Formula, Space group, Method, Remark, Result
Ag3Sn4, R-3m, HSE06, -, lowest optical phonon at the zone centre (negative if imaginary) 39.44 cm⁻¹
MgGeSe3, "R-3, rhombohedral", rMS-RPBEl, -, energy of formation -0.45 eV/atom
Cs2KNa3H4F2, C2, GGA-PBEsol, -, volume 19.8 Å³/atom
GaInAg2Se4, "I-4, tetragonal", GGA-PBEsol, -, energy of formation -0.39 eV/atom
InCo2Hf, "Fm-3m, cubic", GGA-PBEsol, without LO-TO splitting, top optical phonon 212 cm-1
KCs2I3, "P-3m1, trigonal", r²SCAN, without LO-TO splitting, top optical phonon 110 cm-1
L12 Ni3Cr, -, MEAM (force field), -, volume 11.1 Å³/atom
AlZn3Li2, "R-3m, rhombohedral", GGA-PBEsol, without LO-TO splitting, top optical phonon 382 cm-1